First-principles data

formula, symmetry, functional, band gap Eg including spin-orbit coupling (r2SCAN) [eV]
Ra2CaC6O6N6, R-3, r2SCAN + spin-orbit coupling, 5.11
ordered Y2Se0.5S2.5, "Immm, #71", r2SCAN + spin-orbit coupling, 0.73